[PBEsol] Fe3Mn2Pt4Au3 in P2/m: ⟨d⟩ from the Au site to its 12 NNs = 2.735 angstrom
[r2SCAN] Ni2AuAl5 in P2: ⟨d⟩ from the Au site to its 12 NNs = 2.707 angstrom